According to PBE0, CO<sub>2</sub> (P4<sub>2</sub>/mnm, No. 136) (pressurized to 2 GPa) has a calculated min. direct gap of 10.41 eV.

According to DSH+SOC, SnSSe (Ima2, No. 46) has a calculated min. direct gap of 3.331 eV.